DFT results

DFT-PBEsol run on tin(IV) nitride (space group I-43d) finished: energy relative to the P63/m structure = 7.36 meV/atom
PW91 run on willemite-II silicon nitride (remark: doubtful: it includes the strain energy of another functional's geometry) finished: energy relative to the P63/m structure = 93.57 meV/atom
DFT-r2SCAN run on germanium(IV) nitride (space group I-43d) (remark: doubtful: it includes the strain energy of another functional's geometry) finished: energy relative to the P63/m structure = 53.45 meV/atom